DFT results

* TeSe (space group P4/mmm), -2.25% uniaxial strain along [110], other dimensions held: PET-OMAD-S (machine-learned potential) lowest optical phonon at the zone centre (negative if imaginary) 93.37 cm⁻¹
* ferberite (ferrous tungstate), +1.6% uniaxial strain along [001], other dimensions held: GGA-PBE mean distance to the nearest neighbour 1.912 Å, shortest distance from O to its first shell of neighbours 1.828 Å, longest distance from O to its first shell of neighbours 2.139 Å
* ordered SnS0.5Te0.5 (space group Cm), -3% uniaxial strain along [100]: GGA-PBEsol energy relative to the unstrained cell 4.285 meV/atom, uniaxial stress, positive in tension -1.661 GPa
* cobalt nickel germanide CoNiGe2 (space group Pmn21): GGA-PBE lattice constant a 3.406 Å, lattice constant b 5.318 Å, lattice constant c 5.954 Å, density 8.097 g/cm³, mean distance to the nearest neighbour 2.343 Å, shortest distance from Ni to its first shell of neighbours 2.331 Å
* platinum: LAK density of states within about 0.2 eV of the Fermi level 1.853 states/eV per atom, mean Fermi velocity 3.994 10⁵ m/s, shear modulus (Hill average) 33.21 GPa, Young's modulus (Hill average) 94.61 GPa, elastic constant C11 249.1 GPa, elastic constant C12 187.9 GPa [experiment: shear modulus = 63.12 GPa (298 K), Young's modulus = 172 GPa (fcc), C11 = 347 GPa (fcc), C12 = 250.7 GPa (single crystal, 300 K)]
* ordered PbZr0.5Hf0.5O3 (space group P4mm): SevenNet-l3i5 (machine-learned potential) lowest optical phonon at the zone centre (negative if imaginary) -48.96 cm⁻¹
* MnP-type tungsten monophosphide: LDA (VWN) density of states within about 0.2 eV of the Fermi level 0.404 states/eV per atom
* ordered Ga0.5Al0.5N (space group P3m1), -2% biaxial strain in the (0001) plane: GGA-PBE strain normal to the (0001) plane 0.947 %